DFT-r2SCAN predicts that Li2BaSr2Sc2O5Te2 [I4/mmm] has a volume of 18.1 Å³/atom.
DFT-r2SCAN gives TaGaAl2 [I4/mmm] a surface energy of the lowest termination of the easiest face of 1.55 J/m².
DFT-r2SCAN gives BaPtAl [P4/nmm] a density of 6.83 g/cm³, an energy above competing phases of 24 meV/atom, a cohesive energy of 4.67 eV/atom and a states at Fermi level of 0.66 per eV per atom.
DFT-r2SCAN gives NdTaO4 [P2_1/c] (remark: without LO-TO splitting) a top optical phonon of 862 cm-1.